According to r²SCAN, cubic Al2Tc2HfSc3 in No. 224 has a magnetic moment per atom of 0.00 μB per atom.
At the r²SCAN+rVV10 level, Ge13Te10S3 in R3 shows a magnetic moment per atom of 0.00 μB per atom.
At the r²SCAN+rVV10 level, monoclinic Ga3N2O2F11 in No. 14 shows a magnetic moment per atom of 0.00 μB per atom.
According to r²SCAN, hexagonal MoZnN2 in No. 186 has a magnetic moment per atom of 0.00 μB per atom.
According to HSE, tetragonal Mg6Rb2O7 in No. 136 has a magnetic moment per atom of 0.00 μB per atom.
At the r²SCAN level, BaLaAlTiO6 in F-43m shows a magnetic moment per atom of 0.00 μB per atom.
According to r²SCAN, orthorhombic Ga2Ba5Li2P4H2S2 in No. 44 has a magnetic moment per atom of 0.00 μB per atom.
According to r²SCAN+rVV10, BaPtSb in P-6m2 has a magnetic moment per atom of 0.00 μB per atom.
According to r²SCAN, cubic Al12RhY4 in No. 229 has a magnetic moment per atom of 0.00 μB per atom.
According to r²SCAN, rhombohedral PdMgO3 in No. 148 has a magnetic moment per atom of 0.00 μB per atom.
At the r²SCAN+D4 level, Al4V2O11 in R32 shows a magnetic moment per atom of 0.00 μB per atom.
At the HSE level, Cs2Al2GeTeO9 in P21/m shows a magnetic moment per atom of 0.00 μB per atom.
According to GGA-PBEsol, monoclinic Zr3ScN3 in No. 8 has a magnetic moment per atom of 0.00 μB per atom.
According to revTPSS, tetragonal Os2BaAs2 in No. 139 has a magnetic moment per atom of 0.00 μB per atom.
At the r²SCAN level, tetragonal GaBaN in No. 129 shows a magnetic moment per atom of 0.00 μB per atom.
At the HSE level, Hf3Zr4GeO16 in P-4 shows a magnetic moment per atom of 0.00 μB per atom.
At the r²SCAN level, MnPtSb in F-43m shows a magnetic moment per atom of 1.39 μB per atom. Experiment gives it a saturation moment per atom of 1.32 μB (C1b).
According to r²SCAN, cubic Sn3Au in No. 204 has a magnetic moment per atom of 0.00 μB per atom.
At the r²SCAN+rVV10 level, triclinic RuN3F2 in No. 2 shows a magnetic moment per atom of 0.00 μB per atom.
According to r²SCAN, cubic AgPdMgDy in No. 216 (remark: 4f moments left out) has a magnetic moment per atom of 0.00 μB per atom.
At the r²SCAN+U level, monoclinic V2HfSrO8 in No. 15 shows a magnetic moment per atom of 0.00 μB per atom.
According to r²SCAN, tetragonal InAu2Y2 in No. 127 has a magnetic moment per atom of 0.00 μB per atom.
At the r²SCANh level, orthorhombic ScSbS3 in No. 33 shows a magnetic moment per atom of 0.00 μB per atom.
At the r²SCAN+U level, orthorhombic V4BaO11 in No. 36 shows a magnetic moment per atom of 0.00 μB per atom.
According to r²SCAN, tetragonal ordered Sr0.5Ca0.5N2 in No. 123 has a magnetic moment per atom of 0.00 μB per atom.
At the r²SCAN+rVV10 level, hexagonal Cr2Te2Se in No. 194 shows a magnetic moment per atom of 0.00 μB per atom.
According to r²SCAN, monoclinic La4SrO6 in No. 12 has a magnetic moment per atom of 0.00 μB per atom.
At the r²SCAN level, orthorhombic NbRbO2F2 in No. 40 shows a magnetic moment per atom of 0.00 μB per atom.
At the r²SCAN level, orthorhombic NdLaCa2O4 in No. 74 (remark: 4f moments left out) shows a magnetic moment per atom of 0.00 μB per atom.
At the r²SCAN+rVV10 level, tetragonal Ga2CsSbTe2 in No. 115 shows a magnetic moment per atom of 0.00 μB per atom.
At the r²SCAN+U level, orthorhombic FeYCaO4 in No. 36 shows a magnetic moment per atom of 0.00 μB per atom.
At the r²SCAN+U level, tetragonal Fe4PbSr6O10Br4Cl2 in No. 115 shows a magnetic moment per atom of 0.00 μB per atom.